Simulation summary

- bare tungsten(110), tricarbonyl(cycloheptatriene)molybdenum adsorbed, 1.13 nm² periodic slab, gas held at 10 Pa: transition-state theory on rev-vdW-DF2//r²SCAN+rVV10 (remark: this method missed its lab check on desorption; the adsorbed molecule has a nearly broken bond) log10(equilibrium coverage) of the molecularly adsorbed species at 250 °C, as a fraction of sites and with reactions neglected 0.0
- dissociation of an adsorbed C6 chain into 2 adsorbed CCC fragments on the Mo(321) surface, chain-C6: a chain of bare carbon atoms: optB88-vdW//rev-vdW-DF2 (remark: the same calculation in rev-vdW-DF2 missed its lab check) transition-state energy relative to the adsorbed reactant 0.92 eV
- gaseous RhI2, name: rhodium diiodide: ωB97M-V//ωB97X-D3(BJ) (remark: not checked against measurements; a ground state's spin is unsure; probably a little low, as the bonds to iodine come out too short) vertical electron affinity (VEA) 3.60 eV
- pristine wurtzite ZnO(10-10), surface Zn atom (bonded to 3 O, and to N of the adsorbate; 0.2 Å above the adsorbate-free surface's top heavy atom) beside the adsorbed product of the step SiMe3(NMe2) → SiMe3* + NMe2*, coverage = 0.75/nm2: PBEsol ΔSCF on r²SCAN+rVV10 geometries (remark: its lab check passed, but had no case like this; the product may have lower forms) Zn 2p3/2 relative binding energy (substrate line set to zero) 0.72 eV
- HBr* on Si-terminated Mo3Si(110): rev-vdW-DF2 (remark: this method missed its lab check; some starts fell apart, so it may be short-lived) binding energy to the surface (negative if bound) -0.37 eV
- AlTi2N (space group P6_3/mmc), H_i, another low-energy site, H coordinated by 3 Ti, 3 Al and 1 N, 2.03 Å from the nearest ideal Ti lattice site: r2SCAN shortest hydrogen-titanium distance 2.00 angstrom, shortest hydrogen-aluminum distance 2.15 angstrom, shortest hydrogen-nitrogen distance 2.33 angstrom
- amorphous In-Ga-Zn-O (In:Ga:Zn = 1:2:1), In atom (bonded to 5 O; 2.91 Å from the defect) at interstitial H (charge +1; as a hydroxyl; nearest metals Ga at 2.5 Å, In at 2.7 Å, Zn at 2.7 Å, In at 2.9 Å and Ga at 2.9 Å): r2SCAN (remark: such values missed their lab check, which had only other elements; a learned potential made the glass) ¹¹⁵In quadrupolar coupling constant C_Q 173 MHz, electric-field-gradient (EFG) asymmetry η 0.68
- a regular Al-O bond near the interface of amorphous HfO2 on amorphous Al2O3, 0.3 Å into the amorphous Al2O3 from interface 2, total charge 0, reaction: among the atoms of Al-O + H2, a step that breaks H-H and forms Hf-H, Hf-H and O-H: r²SCAN + transition-state theory with a kT/h prefactor (remark: one path at one site in one model; a more direct path may be much lower; not checked against measurements) base-10 logarithm of the zero-point-corrected forward rate in s⁻¹ at 125 °C -4.8, base-10 logarithm of the zero-point-corrected forward rate in s⁻¹ at 400 °C 2.7, log10 k_−1 (k_−1 in s⁻¹, reverse step, ZPE-corrected) at 125 °C 8.5, log10 k_−1 (k_−1 in s⁻¹, reverse step, ZPE-corrected) at 400 °C 10.5
- baddeleyite (zirconia), interstitial argon diffusion, path: the lowest for long-range travel within one plane, charge 0: PBEsol (remark: not checked against measurements) lowest eigenvalue of the saddle-point elastic dipole tensor relative to the orientation-averaged ground state (positive for lattice expansion) -1.6 eV, middle eigenvalue of ΔP = P_saddle − ⟨P_ground state⟩, with ⟨ ⟩ the average over orientations (positive for lattice expansion) 12.8 eV, largest principal value of the saddle-point elastic dipole tensor relative to the orientationally averaged ground-state dipole tensor (positive for lattice expansion) 25.1 eV
- NiMoP2 (space group P6_3/mmc), geometry optimized at the r²SCAN level: r2SCAN ballistic-limit conductance per cross-sectional area, current crossing the (0001) plane 0.356 ×10¹⁵ S/m², ballistic-limit conductance per cross-sectional area, current crossing the (10-10) plane 0.354 ×10¹⁵ S/m², ballistic-limit conductance per cross-sectional area, current crossing the (11-20) plane 0.346 ×10¹⁵ S/m², ballistic-limit conductance per cross-sectional area, current crossing the (10-11) plane 0.358 ×10¹⁵ S/m²
- intermediate of the gas-phase ligand exchange Pt(acac)2 + Si2H6 → PtH(acac) + CH3C(O)CHC(CH3)OSiH2SiH3, singlet, whose only reacting bonds are the old Pt-O and the new Pt-H; acac: acetylacetonate: ωB97X-D3(BJ) Si-O bond distance (bond that forms during the reaction) 2.98 angstrom, MBO(Si–O) for the bond formed during the reaction 0.06
- NH2/NH-terminated β-Si3N4(0001) with 6.0 NH2 nm⁻² and 6.0 NH nm⁻², Cl atom (in Cl2H2NZr; bonded to Zr; accepting an H bond from N; Cl-Zr 2.56 Å) of the adsorbed product of the step N-ZrCl3* + NH3 → N-ZrCl2(NH2)* + HCl (earlier: ZrCl4 binds at N-H and loses Cl as HCl), coverage = 0.67/nm2: HSE06 ΔSCF on r²SCAN+rVV10 geometries (remark: its lab check passed, but had no case like this; the product may have lower forms) E_B(Cl 2p3/2) (adsorbate-free surface E_vac = 0, calibrated to one experimental line) 201.60 eV
- monoclinic hafnium oxide, (Va_Hf + H_i) complex, charge -3, atom: O with 1 H at 0.99 Å and 2 Hf at 2.07 to 2.15 Å, 1.0 Å from the defect: r²SCAN ΔSCF (remark: such values missed their lab check) O 1s BE shift referenced to the same crystallographic site in the pristine host 0.51 eV, ΔE_B(O 1s) relative to the perfect-crystal O site average 0.27 eV, O 1s BE shift due to initial-state effects, relative to the same lattice site in the pristine bulk -0.14 eV, screening contribution to the O 1s binding-energy shift with respect to the corresponding site in the pristine crystal 0.65 eV
- clean silicon (001) 2×1 surface with one phosphorus atom in the nearest like top-layer site not bonded to the site, reaction SiH4(g) → SiH3* + H* (dissociative adsorption) at the two atoms of one dimer (bare Si and bare Si), cell cross-section 2.36 nm² parallel to the surface: HSE06-D3(BJ)//r²SCAN+rVV10 (remark: r2SCAN+rVV10 missed its lab check on barriers) transition-state energy relative to the adsorbed state 0.23 eV, transition-state energy relative to the separated reactants -0.22 eV, reverse activation energy 2.17 eV, maximum uphill energy along the reaction pathway, from any state to any later one 0.23 eV
- CH3CHCHC on the (0001) surface of cobalt: rev-vdW-DF2 closest C(ads)–Co(surf) contact 1.83 angstrom, longest intra-adsorbate C-C bond length 1.51 angstrom, r_max(C–H), adsorbate-internal bonds 1.12 angstrom
- substitutional Ta on one Si site 3.0 Å below the Si-terminated NiSi2(111) surface: rev-vdW-DF2 (remark: this method missed its lab check on pure metals) substitutional energy of Ta at the Si site (μ_Ta and μ_Si from the pure solids) 0.55 eV, segregation energy ΔE_seg referenced to a like site 4.6 Å beneath the surface (negative values favour this site) -0.23 eV
- free pair of neutral potassium and vanadium atoms, collision: head-on, energy: CM frame, electronic state: lowest found: scalar-relativistic Hartree-Fock (remark: not checked against measurements) apsis of the collision at 3000 eV 0.3198 angstrom
- wurtzite Al0.67Sc0.33N with Mg on 8.33% of the cation sites and O on 8.33% of the anion sites, σ = 0, Al28Sc16Mg4N44O4 SQS (one configuration), lowest path found for P reversal of 48 f.u., no constraint on the path: r2SCAN (remark: not checked against measurements) switching barrier E_b 58.8 meV per formula unit
- θ-TaN(0001), with a full layer of NH in the places of the next N versus amorphous SiO2 with 4.1 OH per nm², initial uptake of HfCl4 with no inhibitor, precursor gas at 10 Pa: transition-state theory on r²SCAN+rVV10 (no better than guessing on published processes) (remark: this method missed its lab check on sticking probabilities; first steps on ideal surfaces, not a film's selectivity; one patch of a glass that a learned potential made; the slab has a lower form; this approach missed its lab check on selectivity) log10 of the uptake rate on NH-covered TaN over that on SiO2 (150 °C) 0.0, log10 of the uptake rate on NH-covered TaN over that on SiO2 (250 °C) 0.0, log10 of the uptake rate on NH-covered TaN over that on SiO2 (350 °C) 0.0
- LiRhGa2 (space group Fm-3m): r2SCAN (remark: not checked against measurements) resistivity–mean free path product, constant-λ approximation 8.20 ×10⁻¹⁶ Ω m²
- MoOI adsorbed on Mo/Si-terminated tetragonal MoSi2(110): rev-vdW-DF2 closest Mo(ads)–Si(surf) contact 2.37 angstrom, shortest Mo(adsorbate)–Mo(surface) bond length 2.84 angstrom, closest I(ads)–Mo(surf) contact 2.91 angstrom, closest O(ads)–Mo(surf) contact 2.07 angstrom, Mo-I bond length of the adsorbed species 2.74 angstrom, Mo-O bond length of the adsorbed species 1.80 angstrom
- freestanding corundum-type Al2O3 (α phase, R-3c) nanosheet with (0001) faces and a thickness of 8 cation layers, Miller indices referred to a 4.8 × 4.8 × 13.0 Å cell, under -2% biaxial strain, clean surfaces: r²SCAN+rVV10 (remark: not checked against measurements; the k-mesh can miss a band edge) EA (bulk band edge, mean of both faces) -1.30 eV
- amorphous In-Ga-Zn-O (In:Ga:Zn = 2:1:3), O atom (bonded to 2 In and 2 Zn; 3.92 Å from the defect) at an O vacancy (charge +2; the missing O was bonded to 1 In and 2 Zn; nearest metals Zn at 2.2 Å, Zn at 2.3 Å, In at 2.4 Å, Zn at 3.1 Å and In at 3.1 Å): r2SCAN (remark: not checked against measurements; a learned potential made the glass; without the cell's charged background, about 0.2 eV higher per unit of positive charge; with the core hole its sign may differ) initial-state O 1s core-level binding energy shift relative to the O average in the defect-free film 0.05 eV, initial-state contribution to the O 1s binding energy shift, referenced to the same atom with no defect present -0.54 eV
- single Mo adatom on Rh(111) covered by one pseudomorphic Co layer: transition-state theory on RPBE with PBEsol's prefactor (remark: not checked against measurements; the adatom is metastable, as it's lower once it enters or rearranges the surface; it's partly embedded in the top layer; the added element's arrangement is assumed) surface-diffusion hop rate per path, lowest-barrier direction, 25 °C 2300 s⁻¹, surface-diffusion hop rate per path, lowest-barrier direction, 100 °C 160000 s⁻¹, surface-diffusion hop rate per path, lowest-barrier direction, 250 °C 2e+07 s⁻¹, surface-diffusion hop rate per path, lowest-barrier direction, 400 °C 2.9e+08 s⁻¹
- first intermediate in the aqueous cleavage of the Si-H bond of SiF3-H by F⁻, 3 further explicit waters, etchant at 1 mol/L, associative path; at this point: adduct: B3LYP-D4/C-PCM d(Si–H) for the bond to the leaving group 1.469 angstrom
- gaseous Rh(thd)(CO)⁻, doublet, anion of: carbonyl(2,2,6,6-tetramethyl-3,5-heptanedionato)rhodium: ωB97X-D3(BJ) shortest distance from the central rhodium atom to a ligand oxygen atom 2.155 angstrom, longest center-to-ligand Rh–O distance 2.315 angstrom, distance from the rhodium centre to a ligand carbon atom 1.792 angstrom, minimum bond angle θ(C–Rh–O) 107 degrees, maximum bond angle θ(C-Rh-O) 171 degrees, O–Rh–O angle 82 degrees
- TaF5 adsorbed on bare TiN(100), coverage 0.86 per nm², intact: r²SCAN+rVV10 (remark: this method missed its lab check; counts from the monomer, though the vapour can be largely dimers) ΔE_ads (negative means binding) -3.86 eV
- silicon, Cr_Si, neutral charge state, spin moment 2 μ_B, defect density 1×10²⁰ cm⁻³: PBEsol (partly with r²SCAN force constants) + T-matrix and Boltzmann transport (remark: the same calculation in r2SCAN missed its lab check; leaves out scattering by the defect's spin or reorientation; from a small supercell, whose images affect the defect strongly) average inverse relaxation time for phonon-defect scattering at 1 THz 0.28 ns⁻¹, average inverse relaxation time for phonon-defect scattering at 1.5 THz 1.8 ns⁻¹, average inverse relaxation time for phonon-defect scattering at 2 THz 9.7 ns⁻¹, average inverse relaxation time for phonon-defect scattering at 3 THz 140 ns⁻¹, average inverse relaxation time for phonon-defect scattering at 4 THz 130 ns⁻¹, average inverse relaxation time for phonon-defect scattering at 6 THz 99 ns⁻¹
- SrHfO3 in the perovskite structure with 1 H_i and 1 Hf-site Y per 8 f.u., most stable configuration found, fully relaxed, P1 symmetry, pseudocubic a ≤ b ≤ c: r²SCAN+rVV10 (remark: not checked against measurements) unit-cell edge length a 4.076 angstrom, b 4.099 angstrom, lattice constant c 4.134 angstrom, cell volume divided by the number of formula units 69.06 Å3, ⟨B–X–B⟩ angle (B = octahedral cation, X = bridging anion) 155.4 degrees, largest absolute difference between a cell angle and 90° 0.4 degrees
- non-crystalline InGaZnO4, In atom (neighbours O at 2.07, 2.12, 2.13, 2.14 and 2.36 Å; nearest metal Zn at 3.20 Å; 2.57 Å from the defect) at an O vacancy (charge +2; the missing O was bonded to 1 In, 1 Ga and 1 Zn; nearest metals Zn at 2.3 Å, In at 2.6 Å, Ga at 2.7 Å, Zn at 3.2 Å and In at 3.4 Å): LAK on r²SCAN geometries (remark: such values missed their lab check, which had only other elements; a learned potential made the glass) ¹¹⁵In quadrupolar coupling constant C_Q -151 MHz, electric-field-gradient (EFG) asymmetry η 0.69
- AlCpI2 adsorbed on Al/Co-terminated CoAl(110): rev-vdW-DF2 (remark: a bond is so stretched that an adsorbate may be little more than its pieces; close to its periodic image, so may depend on the cell's size) closest Al(ads)–Co(surf) contact 2.30 angstrom, shortest Al(adsorbate)–Al(surface) bond length 2.58 angstrom, closest C(ads)–Co(surf) contact 2.07 angstrom, closest C(ads)–Al(surf) contact 2.35 angstrom, closest I(ads)–Co(surf) contact 2.59 angstrom, closest I(ads)–Al(surf) contact 3.05 angstrom
- alpha-quartz silica (space group P3_221), (B_Si + Ga_Si) complex, charge -1, spin 1/2, about C1 symmetry, nucleus: B with 4 O at 1.43 to 1.53 Å, part of the defect, 1.53 Å from the atom with the most spin: PBEsol on HSE06 geometries isotropic hyperfine parameter a for ¹¹B -15.2 MHz, b(¹¹B) (A∥ = a + 2b) 2.29 MHz, e²qQ/h for ¹¹B 0.65 MHz, net spin within the atom's Voronoi cell -0.012 electrons